Calculated properties

L12 TiZn₃ [Pm3̄m, #221] by WC → density of electronic states g(E) within roughly 0.4 eV on either side of the Fermi level 0.737 states/eV per atom